## CaCdO2 (P4/mmm)
r2SCAN meta-GGA results
K_0: 131 GPa